Computed values

According to WC, Mn2Sb (space group #129) (without spin polarization) (remark: doubtful: it includes the strain energy of another functional's geometry) has an energy referenced to the solution from a ferromagnetic initial guess of -9.67 meV per Mn atom.
At the LDA level, CsRbF2 (space group P4/mmm) shows a ΔH_f of -2.86 eV atom⁻¹.